DFT results

Calculations on Cs2NaTiBr6 [Fm-3m] with r2SCAN+rVV10 yield a magnetization M of 0.00 Bohr magnetons per atom.
With r2SCAN meta-GGA, we obtain for Ni2FeO2(BO3) ludwigite a magnetization M of 0.33 Bohr magnetons per atom.
With r2SCAN meta-GGA, we obtain for h-triiron tetraoxide [Cmcm] a magnetization M of 0.00 Bohr magnetons per atom. Measurements on Fe3O4 (cubic, Fd-3m) find a saturation moment per atom of 0.571 μB.
Calculations on Na2CdS2 [P21/c] with r2SCAN meta-GGA yield a magnetization M of 0.00 Bohr magnetons per atom.
Calculations on K4Sr2SnAs4 [P63cm] with r2SCAN+rVV10 yield a magnetization M of 0.00 Bohr magnetons per atom.
With r2SCAN meta-GGA, we obtain for ScNiGe2 [Immm] a magnetization M of 0.00 Bohr magnetons per atom.
With r2SCAN meta-GGA, we obtain for LuMn6GaSi5 [P4mm] a magnetization M of 0.34 Bohr magnetons per atom.
With r2SCAN meta-GGA, we obtain for LaFeReO6 [P1] a magnetization M of 0.44 Bohr magnetons per atom.
With HSE06 hybrid DFT, we obtain for Be4In5Ir3S16 [P-1] a magnetization M of 0.00 Bohr magnetons per atom.
Calculations on NiPd [I41/amd] with r2SCAN meta-GGA yield a magnetization M of 0.58 Bohr magnetons per atom.
With r2SCAN meta-GGA, we obtain for Sr3Er2O6 [R-3c] (remark: 4f moments left out) a magnetization M of 0.00 Bohr magnetons per atom.
With DFT (PBE), we obtain for Li2Au3Zn2 [I213] a magnetization M of 0.00 Bohr magnetons per atom.